Simulation summary

| Compound | Symmetry | Method | Calculated band gap with spin-orbit coupling [eV] |
|---|---|---|---|
| Mg30CdZnO32 | P4/mmm | HSE06 | 5.73 |